Q: What does BEEF-vdW give for a neutral F interstitial in BaSrBiF2 (space group I4mm) (25-atom cell, from the pure elements) (remark: doubtful: it includes the strain energy of another functional's geometry)?
A: The defect formation energy is -4.07 eV.

Task: estimate the HSE result for a neutral F monovacancy in F6 Ge1 Hg1 (space group R-3) (32-atom supercell, referenced to the pure elements) (remark: doubtful: it includes the strain energy of another functional's geometry).
Answer: defect formation energy 4.16 eV

Task: estimate the MS0 result for a neutral Ba monovacancy (12-fold site) in Ba3 Sb4 Sc2 (space group C2/m) (36-atom supercell, referenced to the pure elements) (remark: doubtful: it includes the strain energy of another functional's geometry).
Answer: defect formation energy 3.27 eV

Q: What does optB86b-vdW give for a neutral Ge-on-Ir antisite in TiMnIrGe (space group F-43m) (32-atom cell, from the pure elements) (remark: doubtful: it includes the strain energy of another functional's geometry)?
A: The defect formation energy is 3.17 eV.

Q: What does GGA-PBEsol give for a neutral O monovacancy (site 1 of 2) in Ag1 B2 Ba2 O6 (space group C2/m) (66-atom supercell, referenced to the pure elements)?
A: The defect formation energy is 3.22 eV.

Q: What does r2SCAN+rVV10 give for a neutral Zr monovacancy (site 3 of 3) in Ti1 Zn6 Zr5 (space group Cmmm) (36-atom supercell, referenced to the pure elements)?
A: The defect formation energy is 2.29 eV.

Task: estimate the GGA-PBEsol result for a neutral Sn interstitial in ordered Sn0.25Si0.75 (space group P-4m2) (32-atom simulation cell, Si-rich chemical potentials).
Answer: defect formation energy 2.60 eV

Q: What does DFT-LDA give for a neutral Al monovacancy (site 4 of 4) in Al4 As7 Ga4 Sb1 (space group Cm) (32-atom supercell, referenced to the pure elements) (remark: doubtful: it includes the strain energy of another functional's geometry)?
A: The defect formation energy is 3.71 eV.

Task: estimate the r2SCAN+SOC result for a neutral Al antisite on the La site in Al3 Au1 La2 Pd4 (space group P-4m2) (40-atom supercell, referenced to the pure elements).
Answer: defect formation energy 2.52 eV

Q: What does GGA-PBEsol give for a neutral S monovacancy (next to 1 In and 2 Sc) in a sheet of In1 S3 Sc1 (20-atom supercell, referenced to the pure elements)?
A: The defect formation energy is 1.80 eV.

Task: estimate the DFT-LDA result for a neutral Ti monovacancy in S6 Ti1 Zr2 (space group P-3m1) (36-atom supercell, referenced to the pure elements) (remark: doubtful: it includes the strain energy of another functional's geometry).
Answer: defect formation energy 7.24 eV

Task: estimate the r²SCAN result for a neutral Se interstitial in K2 Se4 Sn1 Zr1 (space group P2/m) (32-atom supercell, referenced to the pure elements).
Answer: defect formation energy 1.08 eV

Task: estimate the PET-OMat-S (machine-learned potential) result for a neutral Pt antisite on the Ir site in Ir1 Pt1 Si2 Y1 (space group P4/nmm) (40-atom supercell, referenced to the pure elements).
Answer: defect formation energy 0.12 eV

Q: What does HSE give for a neutral Rh antisite on the Si site in Mg1 Rh1 Si2 (space group Cmcm) (32-atom supercell, referenced to the pure elements) (remark: doubtful: it includes the strain energy of another functional's geometry)?
A: The defect formation energy is 0.01 eV.

Task: estimate the r²SCAN result for a neutral Pt antisite on the Ir site in Al5 Co2 Ir2 Pt1 (space group C2/m) (30-atom supercell, referenced to the pure elements).
Answer: defect formation energy 0.00 eV

Q: What does PET-MAD-S 1.6 (machine-learned potential) give for a neutral Si monovacancy (site 2 of 4) in Al1 Si5 Sr4 Zn2 (space group P-6m2) (36-atom supercell, referenced to the pure elements)?
A: The defect formation energy is -0.06 eV.